Simulation summary

compound; space group; method; bulk elastic modulus [GPa]
TaV3CN; Cm, monoclinic; PBEsol; 246
CdSc2O4 (cadmium scandium oxide); P-42m, tetragonal; B3LYP; 80
MgCd2ZnS4 (magnesium cadmium zinc sulfide); R3m, rhombohedral; MACE-MPA-0 (machine-learned potential); 55
TiTa2Ir intermetallic; P4_2/mmc, tetragonal; PET-OMat-S (machine-learned potential); 214
Nb6RhAu intermetallic; Pm-3, cubic; LDA; 221
Ca2Cu2Ge2C; C2/m, monoclinic; PET-OMat-S (machine-learned potential); 66
LaAuGaAl2 intermetallic; Imm2, orthorhombic; MACE-MPA-0 (machine-learned potential); 82
Sc3CoAl3SiGe; P-6, hexagonal; MACE-MPA-0 (machine-learned potential); 110
MgHgZn2TeSe3; Cm, monoclinic; PBEsol; 52
VMoNbC3 (vanadium molybdenum niobium carbide); Imm2, orthorhombic; PBEsol; 332
CuHg2AlSe3S; Cm, monoclinic; PET-OMAD-S (machine-learned potential); 61
Zr6SnSi; Pm-3; HSE06; 107